First-principles data

Calculations on an O vacancy in a stack of monoclinic HfO2(010) between W(110) electrodes (7.0 Å from the electrode's outer plane at interface 2, in the monoclinic HfO2, at a site bonded to 3 Hf, 9.4×10¹³ per cm²) with LAK (remark: one site in one model; includes a wider rearrangement of the stack; far spins add noise; not checked against measurements) yield a formation energy at the electrode's Fermi level (against O2 molecules) of 6.84 eV, a scavenging energy to move this site's O into the electrode (negative if favourable) (between the electrode's inner atoms) of 7.64 eV and an energy to move this site's O to the nearer interface (negative if favourable) of 2.56 eV.
With LAK, we obtain for O-site N in an o-phase Hf0.5Zr0.5O2 capacitor with W(001) top and bottom electrodes (d = 1.9 Å from the electrode's outermost plane, interface 1, 2 Hf + 1 W coordination, 7.5×10¹³ cm^-2) (remark: one site in one model; not checked against measurements) a formation energy at the electrode's Fermi level (against N2 molecules and O2 molecules) of 2.85 eV.
With LAK, we obtain for V_O defect in a stack of a-Al2O3 sandwiched between TiN(001) electrodes, with added O at an areal density of 5.2 nm⁻² (amorphous Al2O3 region, 3.9 Å away from the last atomic plane of the electrode at interface 1, bonded to 3×Al, 8.6×10¹³ cm⁻²) (remark: one site in one model; not checked against measurements) a formation energy at the electrode's Fermi level (against O2 molecules) of 4.56 eV, a scavenging energy to move this site's O into the electrode (negative if favourable) (between the electrode's inner atoms) of 6.27 eV, a scavenging energy to move this site's O into the electrode (negative if favourable) (in a vacancy of N that the electrode already has) of -0.18 eV and an energy to move this site's O to the nearer interface (negative if favourable) of 1.96 eV.
Calculations on the Si_Ti substitution in the TiN(001)/amorphous HfO2/TiN(001) sandwich containing 5.2 extra O per nm² (d = 0.9 Å from the electrode's outermost plane, interface 1, 5 N + 1 O coordination, 8.6×10¹³ cm^-2) with PBEsol (remark: one site in one model; the defect moves or rebonds away from this site; includes another atom's leaving its site; not checked against measurements) yield a formation energy at the electrode's Fermi level (against Si and hcp Ti) of 1.18 eV.
Calculations on Ru on Al's site in a stack of amorphous Al2O3 between Ru(0001) electrodes (d = 2.0 Å from the electrode's outermost plane, interface 1, 3 O + 2 Ru coordination, 10.5×10¹³ cm^-2) with PBEsol (remark: one site in one model; not checked against measurements) yield a formation energy at the electrode's Fermi level (against hcp Ru and fcc Al) of 4.66 eV.
Calculations on O interstitial in an Pt(111)/amorphous SiO2/Pt(111) stack (at interface 1, 2.0 Å away from the last atomic plane of the electrode, 9.9×10¹³ cm⁻²) with LAK (remark: one site in one model; run without spin; not checked against measurements) yield a formation energy at the electrode's Fermi level (against O2 molecules) of -1.59 eV.
With LAK, we obtain for C on O's site in a stack of monoclinic HfO2(010) between Mo(110) electrodes with 5.6 more O per nm² (10.0 Å from the electrode's outer plane at interface 1, in the monoclinic HfO2, at a site bonded to 3 Hf, 9.4×10¹³ per cm²) (remark: one site in one model; includes a wider rearrangement of the stack; a lone defect's would differ; not checked against measurements) a formation energy at the electrode's Fermi level (against graphite and O2 molecules) of 8.60 eV.
Calculations on N substituting for O in an orthorhombic Hf0.5Zr0.5O2 stack between TiN(111) electrodes with 5.6 nm⁻² excess O (interface 1, 6.3 Å between the site and the outermost electrode plane, in o-phase Hf0.5Zr0.5O2, nearest neighbours 2 Hf and 1 Zr, 6.3·10¹³ cm⁻²) with r2SCAN (remark: one site in one model; the defect moves or rebonds away from this site; not checked against measurements) yield a formation energy at the electrode's Fermi level (against N2 molecules and O2 molecules) of 2.30 eV.